- Rh (Fm-3m, no. 225), F bound to a monovacancy, vacancies in thermal equilibrium, F<sub>2</sub> partial pressure of 1 bar, neglecting compound formation: DFT (r2SCAN) (remark: not checked against measurements) log₁₀ solubility of F (F/host atomic ratio) at 100 °C -14.8, log₁₀ solubility of F (F/host atomic ratio) at 400 °C -9.1, log₁₀ solubility of F (F/host atomic ratio) at 800 °C -6.5
- Ni3Al (Pm-3m), interstitial F, under 1 bar of F2, if no compound forms: DFT (r2SCAN) (remark: not checked against measurements; run without spin, though r2SCAN would give the crystal moments) log₁₀ solubility of F (F/host atomic ratio) at 100 °C -14.9, log₁₀ solubility of F (F/host atomic ratio) at 400 °C -10.2, log₁₀ solubility of F (F/host atomic ratio) at 800 °C -7.9
- TiAl (P4/mmm, no. 123), fluorine interstitial, at 1 bar F<sub>2</sub>, assuming no compound formation: r²SCAN+rVV10 on rescaled r²SCAN geometries (remark: not checked against measurements; run without spin, though r2SCAN would give the crystal moments; beyond the dilute limit, so only a formal value) log₁₀ solubility of F (F/host atomic ratio) at 100 °C 24.3, log₁₀ solubility of F (F/host atomic ratio) at 400 °C 11.5, log₁₀ solubility of F (F/host atomic ratio) at 800 °C 5.7
- Ag (Fm-3m, no. 225), F bound to a monovacancy, vacancies in thermal equilibrium, F<sub>2</sub> partial pressure of 1 bar, neglecting compound formation: RPBE on rescaled r²SCAN geometries (remark: not checked against measurements; it has a very soft mode at the vacancy, so its vibrations are rough; beyond the dilute limit, so only a formal value) log₁₀ solubility of F (F/host atomic ratio) at 100 °C 16.6, log₁₀ solubility of F (F/host atomic ratio) at 400 °C 8.5, log₁₀ solubility of F (F/host atomic ratio) at 800 °C 4.9
- Ni3Si (Pm-3m), interstitial F, under 1 bar each of HF and H2, if no compound forms: DFT (r2SCAN) (remark: not checked against measurements) log₁₀ solubility of F (F/host atomic ratio) at 100 °C -65.4, log₁₀ solubility of F (F/host atomic ratio) at 400 °C -38.3, log₁₀ solubility of F (F/host atomic ratio) at 800 °C -25.7
- TaSi<sub>2</sub> (P6<sub>2</sub>22, no. 180), fluorine interstitial, HF and H<sub>2</sub> partial pressures of 1 bar each, compound formation neglected: r²SCAN+rVV10 on rescaled r²SCAN geometries (remark: not checked against measurements) log₁₀ solubility of F (F/host atomic ratio) at 100 °C -53.6, log₁₀ solubility of F (F/host atomic ratio) at 400 °C -31.8, log₁₀ solubility of F (F/host atomic ratio) at 800 °C -21.5